Simulation summary

Q: What does HSE06 give for hexagonal WC [P-6m2] (-1.5% biaxial strain in the (11-20) plane)?
A: The lowest optical phonon at the zone centre (negative if imaginary) is 635.9 cm⁻¹.

Task: estimate the PBEsol result for ZnPbGeO4 [Pmc21].
Answer: energy of formation -1.02 eV per atom